Computed values

With PBEsol, we obtain for ordered Sr<sub>0.5</sub>Ca<sub>1.5</sub>Au<sub>3</sub>Ag in #22 a heat of formation of -0.57 eV per atom.
With PBEsol, we obtain for a Mo-on-As substitution in NaMgAsO<sub>4</sub> in #82 (1 out of 5) (remark: doubtful: the result may have an error that comes from the set-up or the analysis) a maximum site-projected spin moment of 0.466 Bohr magnetons.
Calculations on a neutral Sn vacancy (site 1 of 4) in Y3Sn7 in Cmmm (30-atom cell, Y-rich) with HSE06 (remark: doubtful: it includes the strain energy of another functional's geometry) yield a formation enthalpy of -0.49 eV.
Calculations on the (010) surface of BaIrP in Cmce (7.7 Å film) with PET-OMat-S (machine-learned potential) yield an E<sub>surf</sub> of 1.13 J m⁻².